First-principles data

crystal	space group	functional	formation energy [eV atom⁻¹]
InBNP	No. 156	MS1	-0.15
Rh3Pt3Au2Zn4	I4/mmm	r²SCAN	-0.32